Calculated properties

MoAl intermetallic (P4/nmm, #129), (100)-oriented surface, 8.0 Å thick
functional: r2SCAN
nearest-neighbor distance averaged over all atoms: 2.608 Å
film thickness t from the outermost nuclear positions: 6.488 Å
shortest interatomic distance: 2.496 Å

Ti8C4N3O (R-3m), neutral Ti vacancy (next to 3 C and 3 N), 32-atom cell
functional: r2SCAN
electronic DOS in a window of about ±0.4 eV centered on the Fermi energy: 0.277 states/eV per atom

Ti$_2$NbSn intermetallic (P4$_2$/mmc, #131), Hf dopant on a Nb site, 1-in-8 replacement
functional: LDA
electronic DOS in a window of about ±0.4 eV centered on the Fermi energy: 1.412 states/eV per atom

Ti$_5$WGe$_2$Si$_2$ (Cmmm, #65)
functional: optB88-vdW
electronic DOS in a window of about ±0.2 eV centered on the Fermi energy: 0.764 states/eV per atom

LaAl3Si (I4mm), neutral La vacancy, 25-atom cell
functional: r2SCAN
mean radial shift ⟨Δr⟩ of the defect's first neighbours (negative if inward): -0.016 Å
largest displacement magnitude among host-lattice atoms: 0.099 Å

cesium lithium manganese telluride CsLiMnTe$_2$ (I$\bar{4}$m2, #119), Ga dopant on a Mn site, 1-in-5 replacement
functional: r²SCAN+rVV10
remark: not the ground state
energy of substitution: 1.06 eV

platinum gold antimonide Pt$_3$AuSb$_8$ (R$\bar{3}$, #148)
functional: WC
electronic DOS in a window of about ±0.4 eV centered on the Fermi energy: 0.314 states/eV per atom

lithium lanthanum tantalum oxide LiLa$_2$TaO$_6$ (R$\bar{3}$, #148), (11$\bar{2}$0)-oriented surface, 8.5 Å thick
functional: r2SCAN
remark: doubtful: the cells may differ in a second way, such as a distortion that only some of them made, so their differences needn't come from the stated change
computed direct band gap: 4.222 eV

WMo3S2Se6 (Pm), neutral Mo vacancy (site 3 of 3), 24-atom cell, from the pure elements
functional: optB88-vdW
remark: doubtful: it includes the strain energy of another functional's geometry
defect formation energy: 5.15 eV

Cd2Zn3S5 (Cm)
functional: HSE06
computed direct band gap: 2.636 eV

Zn$_3$S$_2$Se (Cmc2$_1$, #36)
functional: PBEsol+D3(BJ)
computed direct band gap: 1.574 eV

MnGaAl intermetallic (Amm2, #38), Fe dopant on a Mn site, 1-in-12 replacement
functional: r2SCAN
electronic DOS in a window of about ±0.4 eV centered on the Fermi energy: 0.413 states/eV per atom
spin polarization P close to the Fermi level: -14.33 %
net spin magnetization integrated over the cell: 23.29 μ_B
maximum spin magnetic moment on a single atom: 2.623 μ_B

V$_2$AlC MAX phase, Bi dopant on a vanadium site, 1-in-16 replacement
functional: HSE06
energy of substitution: 6.92 eV

Ti$_3$Mn$_8$Al intermetallic (P3m1, #156), Hf dopant on a Ti site (next to 3 Al, 12 Mn and 1 Ti), 1-in-9 replacement
functional: EV93
electronic DOS in a window of about ±0.4 eV centered on the Fermi energy: 1.137 states/eV per atom

tin zinc oxide SnZnO$_2$ (P$\bar{1}$, #2)
functional: PBEsol
cell parameter a: 3.411 Å
lattice constant b: 8.048 Å
unit-cell parameter c: 9.042 Å
ρ$_{calc}$: 6.027 g/cm^3
nearest-neighbor distance averaged over all atoms: 2.008 Å
shortest interatomic distance: 1.918 Å

La$_3$Pt$_3$InGaSn (Pm, #6)
functional: HSE06
formation energy per atom: -1.18 eV per atom

Ga$_2$Al$_3$PSb$_3$As (C2, #5)
functional: TASK
orientationally averaged effective hole mass (harmonic average): 0.214 m0

Sc$_3$AuAl$_2$ intermetallic (P4/mmm, #123), (110)-oriented surface, 9.6 Å thick
functional: r2SCAN
specific surface energy: 1.35 J/m2

indium aluminum selenide InAlSe$_3$ (Cmc2$_1$, #36)
functional: rev-vdW-DF2
formation energy per atom: -0.68 eV per atom

SrLa$_3$Au$_4$ intermetallic (P4/mmm, #123), neutral Sr antisite on the La site (site 3 of 3), 32-atom supercell, elemental reference states
functional: HSE06
remark: doubtful: it includes the strain energy of another functional's geometry
defect formation energy: 0.27 eV

Fe$_3$PtNi$_3$ intermetallic (I4mm, #107), (100)-oriented surface, 3.8 Å thick
functional: HSE06
total magnetic moment per atom: 1.86 μ_B/atom

barium vanadium oxide Ba$_5$V$_5$O$_{14}$ (P$\bar{3}$m1, #164), Rh dopant on a vanadium site (site 1 of 3), 1-in-5 replacement
functional: PBEsol
electronic DOS in a window of about ±0.4 eV centered on the Fermi energy: 0.290 states/eV per atom
spin polarization P close to the Fermi level: 61.91 %
net spin magnetization integrated over the cell: 5 μ_B
maximum spin magnetic moment on a single atom: 1.427 μ_B

strontium calcium mercury phosphide SrCaHgP$_2$ (Cmc2$_1$, #36), Y dopant on a Sr site, 1-in-6 replacement
functional: HSE06
remark: doubtful: it includes the strain energy of another functional's geometry
energy of substitution: 0.75 eV

PbPo (Fm-3m), neutral O interstitial, 32-atom cell, Po-rich
functional: r2SCAN
defect formation energy: 0.07 eV

iron gallium silicide Fe$_6$GaSi (P4/mmm, #123), Os dopant on a Fe site (site 2 of 3), 4.17% Os doping
functional: HLE17
electronic DOS in a window of about ±0.4 eV centered on the Fermi energy: 0.758 states/eV per atom
spin polarization P close to the Fermi level: -58.34 %
net spin magnetization integrated over the cell: 55.75 μ_B
maximum spin magnetic moment on a single atom: 2.615 μ_B

sodium strontium tin iodide Na$_2$SrSnI$_6$ (R3, #146), neutral Sr vacancy defect, 40-atom host supercell
functional: HSE06
computed width of the largest electronic gap close to E$_F$: 2.891 eV
net spin magnetization integrated over the cell: 2 μ_B
maximum spin magnetic moment on a single atom: 0.154 μ_B

Ta$_2$NbW$_4$ intermetallic (Cm, #8), neutral Nb antisite on the Ta site (14-fold site), 28-atom host supercell
functional: PBEsol
electronic DOS in a window of about ±0.4 eV centered on the Fermi energy: 0.641 states/eV per atom

Ba3SnS4 (Pmm2), neutral S-on-Sn antisite, 32-atom cell, from the pure elements
functional: vdW-DF3-opt1
remark: doubtful: it includes the strain energy of another functional's geometry
defect formation energy: 0.58 eV

InAl4As2Sb3 (Cm)
functional: rMS-RPBEl
remark: doubtful: it includes the strain energy of another functional's geometry
formation energy per atom: -0.26 eV per atom

YNiGa intermetallic (Pnma, #62), (010)-oriented surface, 8.5 Å thick
functional: optB86b-vdW
remark: doubtful: it includes the strain energy of another functional's geometry
specific surface energy: 1.59 J/m2

Ga$_5$P$_3$As$_2$(100) (C2, #5), 4.4 Å thick
functional: r2SCAN
E$_{vac}$ − E$_{VBM}$: 4.92 eV

strontium copper sulfide SrCuS$_2$ (Cmcm, #63)
functional: r²SCAN+SOC
electronic DOS in a window of about ±0.2 eV centered on the Fermi energy: 0.143 states/eV per atom